Calculated properties

| Formula | Space group | Method | ΔH_f [eV/atom] |
|---|---|---|---|
| Al4O5 | No. 166 | DFT-r2SCAN | -2.8 |
| RuFe3O6 | No. 206 | r2SCAN+U | -1.5 |
| BiOS | No. 64 | r2SCAN+rVV10 | -0.9 |
| cobalt pyroarsenate | No. 5 | r2SCAN+U | -1.4 |
| Ga2CuSi2N5 | No. 9 | DFT-r2SCAN | -0.8 |
| Zn2GeO3 | No. 14 | DFT-r2SCAN | -1.4 |
| Zn2VHf | No. 225 | DFT-r2SCAN | -0.1 |
| MoFeSi | Pnma | DFT-PBEsol | -0.5 |